Within HSE03, C54 TiGe$_2$ (space group Fddd) (+1% equibiaxial strain in (001)) is found to have a lowest optical phonon at the zone centre (negative if imaginary) of 89.78 cm⁻¹.
Pb$_2$Nb$_2$O$_7$ (space group C2/m) was studied in optPBE-vdW (remark: doubtful: it relaxed to a cell whose proportions differ from the given one's by over 8%), where its lowest optical phonon at the zone centre (negative if imaginary) equals -42.58 cm⁻¹.
Within r2SCAN+D3(BJ), 2H-TaS2 (space group P63/mmc) (-1.5% uniaxial strain along [11-20]) is found to have a lowest optical phonon at the zone centre (negative if imaginary) of 25.22 cm⁻¹.
ScZrBi (space group I4/mmm) was studied in PET-OMAD-S (machine-learned potential), where its lowest optical phonon at the zone centre (negative if imaginary) equals 66.91 cm⁻¹.
Within SevenNet-l3i5 (machine-learned potential), CaPtZnAl$_2$ (space group I4mm) is found to have a lowest optical phonon at the zone centre (negative if imaginary) of 80.81 cm⁻¹.
ordered In$_{0.75}$Ga$_{0.25}$N (space group I-42m) was studied in PBEsol, where its lowest optical phonon at the zone centre (negative if imaginary) equals 125.2 cm⁻¹, its mean lattice thermal conductivity at 300 K equals 62.47 W/(m K), its lattice thermal conductivity across the c axis at 300 K equals 63.90 W/(m K), its lattice thermal conductivity along the c axis at 300 K equals 59.61 W/(m K) and its mean lattice thermal conductivity at 300 K with a single isotope of each element equals 63.59 W/(m K).
Within HSE06+D3(BJ), CdSn3O4 (space group Amm2) is found to have a lowest optical phonon at the zone centre (negative if imaginary) of 76.91 cm⁻¹.
Within rVV10, MoPt$_2$S$_6$ (space group C2/m) is found to have a lowest optical phonon at the zone centre (negative if imaginary) of 34.14 cm⁻¹.
Within SevenNet-l3i5 (machine-learned potential), YScCu (space group I4mm) is found to have a lowest optical phonon at the zone centre (negative if imaginary) of 79.64 cm⁻¹.
PbSn$_5$S$_6$ (space group C2/m) was studied in PBEsol, where its lowest optical phonon at the zone centre (negative if imaginary) equals -59.14 cm⁻¹.
Within HSE06, AgPt$_5$ (space group C2/m) is found to have a lowest optical phonon at the zone centre (negative if imaginary) of 72.04 cm⁻¹.
rock-salt GaTe (space group Fm-3m) (+0.75% equibiaxial strain in (001)) was studied in PBEsol, where its lowest optical phonon at the zone centre (negative if imaginary) equals 81.55 cm⁻¹.
Ti$_6$SnSb$_2$ (space group P-62m) was studied in PBEsol, where its lowest optical phonon at the zone centre (negative if imaginary) equals 79.57 cm⁻¹.
L1₂-ordered Pd$_3$Ag (-2.25% equibiaxial strain in (001)) was studied in PBEsol, where its lowest optical phonon at the zone centre (negative if imaginary) equals 141.9 cm⁻¹.
Ge3Si7 (space group R3m) (+1.5% biaxial strain in the (0001) plane, other dimensions held) was studied in r2SCAN, where its lowest optical phonon at the zone centre (negative if imaginary) equals 66.31 cm⁻¹.
Within r2SCAN+D4, Cs2MgBrClI2 (space group Immm) is found to have a lowest optical phonon at the zone centre (negative if imaginary) of 32.89 cm⁻¹, a mean electronic relative permittivity of 3.054 and a long-wavelength refractive index (mean over directions) of 1.748.
ordered Mg$_{0.25}$Cd$_{0.75}$S (space group R3m) (-3% equibiaxial strain in (10-10)) was studied in HISS, where its lowest optical phonon at the zone centre (negative if imaginary) equals 33.63 cm⁻¹.
SbAsS2F2 (space group Pmn21) was studied in HSE06+D3(BJ), where its lowest optical phonon at the zone centre (negative if imaginary) equals -205.0 cm⁻¹.
Within rVV10, ZrSnS$_2$Se$_2$ (space group Pm) is found to have a lowest optical phonon at the zone centre (negative if imaginary) of 51.50 cm⁻¹.
CuAgHgSnSe$_2$Te$_2$ (space group C2) (+1.6% biaxial (010) strain at constant perpendicular cell length) was studied in r2SCAN, where its lowest optical phonon at the zone centre (negative if imaginary) equals 21.84 cm⁻¹.
In$_4$BP$_5$ (space group I-4m2) was studied in PET-MAD-S 1.6 (machine-learned potential), where its lowest optical phonon at the zone centre (negative if imaginary) equals 54.10 cm⁻¹.
Within LC-ωPBE, BaCaOTe (space group P6$_3$mc) is found to have a lowest optical phonon at the zone centre (negative if imaginary) of 48.36 cm⁻¹.
Within PET-MAD-S 1.6 (machine-learned potential), Li$_2$LaScTe$_4$ (space group P2/m) is found to have a lowest optical phonon at the zone centre (negative if imaginary) of 48.55 cm⁻¹.
In3Al2P2Bi3 (space group R3m) was studied in MACE-MPA-0 (machine-learned potential), where its lowest optical phonon at the zone centre (negative if imaginary) equals 19.58 cm⁻¹.
beta-MoB$_2$ (space group R-3m) was studied in PBEsol, where its lowest optical phonon at the zone centre (negative if imaginary) equals 194.2 cm⁻¹.
Within PBEsol+D4, Cs6OTe2 (space group P-3m1) is found to have a lowest optical phonon at the zone centre (negative if imaginary) of 20.99 cm⁻¹, a mean electronic relative permittivity of 4.728, a long-wavelength refractive index (mean over directions) of 2.175 and a birefringence (extraordinary less ordinary index) of 0.014.
B$_3$As$_2$Sb (space group P3m1) (-0.75% equibiaxial strain in (10-10)) was studied in r2SCAN, where its lowest optical phonon at the zone centre (negative if imaginary) equals 102.5 cm⁻¹, its mean lattice thermal conductivity at 300 K equals 344.0 W/(m K), its lattice thermal conductivity across the c axis at 300 K equals 417.7 W/(m K), its lattice thermal conductivity along the c axis at 300 K equals 196.6 W/(m K) and its mean lattice thermal conductivity at 300 K with a single isotope of each element equals 418.5 W/(m K).
Within PBEsol, ordered Ba$_{0.5}$Sr$_{0.5}$Zn$_2$ (space group P6/mmm) is found to have a lowest optical phonon at the zone centre (negative if imaginary) of 62.02 cm⁻¹, a resistivity from phonons at 300 K (in the basal plane) of 37.08 μΩ cm, a resistivity from phonons at 300 K (along c) of 82.04 μΩ cm, an electron-phonon coupling constant λ of 0.891 and an electrons' mean free path at 300 K of 3.709 nm.
LaAuGa$_6$ (space group P4/mmm) (+2% biaxial (100) strain at constant perpendicular cell length) was studied in PBEsol, where its lowest optical phonon at the zone centre (negative if imaginary) equals 45.95 cm⁻¹.
HfSe2 (space group R-3m) was studied in r2SCAN+D3(BJ), where its lowest optical phonon at the zone centre (negative if imaginary) equals 104.1 cm⁻¹, its mean lattice thermal conductivity at 300 K equals 8.689 W/(m K), its lattice thermal conductivity across the c axis at 300 K equals 12.07 W/(m K), its lattice thermal conductivity along the c axis at 300 K equals 1.931 W/(m K) and its mean lattice thermal conductivity at 300 K with a single isotope of each element equals 8.765 W/(m K).
In$_6$NP$_4$As (space group R3) (+2% equibiaxial strain in (0001)) was studied in PBEsol, where its lowest optical phonon at the zone centre (negative if imaginary) equals 51.52 cm⁻¹.
ordered Sn$_{1.5}$Si$_{1.5}$Pb (space group Amm2) was studied in MACE-MPA-0 (machine-learned potential), where its lowest optical phonon at the zone centre (negative if imaginary) equals 24.21 cm⁻¹.